Simulation summary

| compound | space group | case | method | remark | result |
|---|---|---|---|---|---|
| tetragonal intermetallic Zn2AuAl | P4/mmm | with the lattice vectors of Ag2AuAl | MS1 | - | density of states within about 0.2 eV of the Fermi energy 0.339 states/eV per atom |
| Ti3Nb3Ge4 | Amm2 | -1% biaxial strain in the (001) plane | PBEsol | - | density of states within about 0.2 eV of the Fermi energy 0.403 states/eV per atom; E_strain 3.283 meV per atom; half-trace of the in-plane stress tensor (compression negative) -3.182 GPa |
| trigonal CaPdPO6 | P312 | -3.6% equibiaxial strain in (0001), other strain components zero | TM | doubtful: the average over energy may be far from the value at the Fermi level itself, and can even change the other way | density of states within about 0.2 eV of the Fermi energy 0.663 states/eV per atom |
| ScSbS2 | C2/c | - | LDA | - | density of states within about 0.2 eV of the Fermi energy 0.164 states/eV per atom |
| orthorhombic nickel antimonide (Ni3Sb2) | Ibam | +1% (001) biaxial strain | r2SCAN+SOC | - | density of states within about 0.2 eV of the Fermi energy 0.444 states/eV per atom |
| monoclinic intermetallic CrRu2Rh6 | C2/m | +2.4% equibiaxial strain in (001), other strain components zero | HSEsol | - | density of states within about 0.2 eV of the Fermi energy 0.777 states/eV per atom; E_strain 33.71 meV per atom; half-trace of the in-plane stress tensor (compression negative) 16.20 GPa |
| trigonal intermetallic Fe7Al2 | P-3m1 | 10 GPa | PBEsol | - | density of states within about 0.2 eV of the Fermi energy 0.947 states/eV per atom; spin polarisation in the vicinity of the Fermi level -5.74 %; highest spin moment of any atom 2.178 μB; E_MCA (positive: easy axis, negative: easy plane) 0.020 meV per atom; MAE per unit volume (positive for easy-axis anisotropy) 0.304 MJ/m³; orbital part of the moment on the most strongly magnetic element 0.043 μB |
| Ti4AgAl5 | P4/mmm | - | sX-LDA | - | density of states within about 0.2 eV of the Fermi energy 0.468 states/eV per atom |
| trigonal intermetallic Ta3Co4Ag | P3m1 | - | PBEsol | - | density of states within about 0.2 eV of the Fermi energy 1.176 states/eV per atom; spin polarisation in the vicinity of the Fermi level -43.63 %; highest spin moment of any atom 1.739 μB |
| trigonal cadmium tin sulfide (CdSnS) | P3m1 | -1.2% (0001) biaxial strain | PBEsol+D3(BJ) | - | density of states within about 0.2 eV of the Fermi energy 0.327 states/eV per atom; ⟨v_F⟩ 7.609 10⁵ m/s |
| monoclinic Sb2Se5 | C2/m | with the lattice vectors of As2Se5 | rev-vdW-DF2 | - | density of states within about 0.2 eV of the Fermi energy 0.170 states/eV per atom |
| D022 TaPd3 | I4/mmm | +0.8% uniaxial strain along [100] | WC | - | density of states within about 0.2 eV of the Fermi energy 0.371 states/eV per atom; ⟨v_F⟩ 5.217 10⁵ m/s |
| Cr2SnC | R3m | - | HSE06 | - | density of states within about 0.2 eV of the Fermi energy 0.239 states/eV per atom; spin polarisation in the vicinity of the Fermi level 24.39 %; highest spin moment of any atom 3.105 μB |
| tetragonal intermetallic Mg4LaAl3 | P4/mmm | - | PBEsol | - | density of states within about 0.2 eV of the Fermi energy 0.390 states/eV per atom; polycrystalline shear modulus in the Voigt-Reuss-Hill approximation 28.43 GPa; E_Hill 71.56 GPa; second-order elastic constant C11 77.36 GPa; second-order elastic constant C12 37.81 GPa; second-order elastic constant C13 32.65 GPa |
| orthorhombic intermetallic Ta2FeCo2 | Immm | - | SCAN+rVV10 | - | density of states within about 0.2 eV of the Fermi energy 0.955 states/eV per atom; spin polarisation in the vicinity of the Fermi level -14.49 %; highest spin moment of any atom 2.497 μB |
| orthorhombic intermetallic Au4CoGa | Cmmm | - | r2SCAN+rVV10 | - | density of states within about 0.2 eV of the Fermi energy 0.318 states/eV per atom; spin polarisation in the vicinity of the Fermi level -6.11 %; highest spin moment of any atom 1.942 μB |
| Rb2NaZnF6 | Fm-3m | - | WC | doubtful: the average over energy may be far from the value at the Fermi level itself, and can even change the other way | density of states within about 0.2 eV of the Fermi energy 0.984 states/eV per atom |
| tetragonal intermetallic MgZnGaAl2 | I4mm | - | HSEsol | - | density of states within about 0.2 eV of the Fermi energy 0.202 states/eV per atom |
| trigonal HgSiSe | P3m1 | 2 GPa | HSE06 | - | density of states within about 0.2 eV of the Fermi energy 0.242 states/eV per atom; ⟨v_F⟩ 9.876 10⁵ m/s |
| hexagonal magnesium copper palladium germanide (Mg4CuPdGe2) | P-6m2 | - | r²SCAN | - | density of states within about 0.2 eV of the Fermi energy 0.323 states/eV per atom |
| orthorhombic intermetallic Hf3Ti2In3 | Immm | - | PBEsol | - | density of states within about 0.2 eV of the Fermi energy 0.810 states/eV per atom; polycrystalline shear modulus in the Voigt-Reuss-Hill approximation 50.28 GPa; E_Hill 131.4 GPa; ν_VRH 0.307; longitudinal sound speed in the polycrystalline material 4.206 km s⁻¹; transverse elastic wave velocity in the polycrystal 2.220 km s⁻¹ |
| hexagonal indium selenide (In2Se) | P63/mmc | - | WC | - | density of states within about 0.2 eV of the Fermi energy 0.320 states/eV per atom |
| rhombohedral sodium ruthenium sulfide (NaRuS3) | R-3 | - | r²SCAN | - | density of states within about 0.2 eV of the Fermi energy 0.348 states/eV per atom |
| PtNi2In | I-4m2 | - | PBEsol | - | density of states within about 0.2 eV of the Fermi energy 1.265 states/eV per atom; ⟨v_F⟩ 2.342 10⁵ m/s |
| trigonal tantalum niobium vanadium nitride (TaNbVN3) | P3m1 | - | SCAN | - | density of states within about 0.2 eV of the Fermi energy 0.089 states/eV per atom |
| rhombohedral Hf4C3O | R-3m | - | vdW-DF-C09 | - | density of states within about 0.2 eV of the Fermi energy 0.281 states/eV per atom |
| MnPt2Ni5 | Cmmm | - | SCAN | - | density of states within about 0.2 eV of the Fermi energy 0.685 states/eV per atom; spin polarisation in the vicinity of the Fermi level -45.97 %; highest spin moment of any atom 3.727 μB |
| trigonal In2Al2NAs3 | P3m1 | with the lattice vectors of In2Ga2NAs3 | r²SCAN | - | density of states within about 0.2 eV of the Fermi energy 0.076 states/eV per atom |
| CuZnO2 | P3m1 | - | LDA | - | density of states within about 0.2 eV of the Fermi energy 0.635 states/eV per atom; ⟨v_F⟩ 2.292 10⁵ m/s |
| orthorhombic intermetallic Co6PdNi | Pmm2 | - | PBEsol | - | density of states within about 0.2 eV of the Fermi energy 0.968 states/eV per atom; spin polarisation in the vicinity of the Fermi level -69.03 %; highest spin moment of any atom 1.677 μB |
| hexagonal zinc silver antimonide (ZnAgSb) | P63mc | - | HSE06 | doubtful | density of states within about 0.2 eV of the Fermi energy 0.282 states/eV per atom |
| NaCl-type LaS | - | with the lattice vectors of ThS | PBEsol | - | density of states within about 0.2 eV of the Fermi energy 0.504 states/eV per atom; polycrystalline shear modulus in the Voigt-Reuss-Hill approximation 48.57 GPa; E_Hill 129.2 GPa; second-order elastic constant C11 311.9 GPa; second-order elastic constant C12 33.75 GPa; second-order elastic constant C44 19.55 GPa |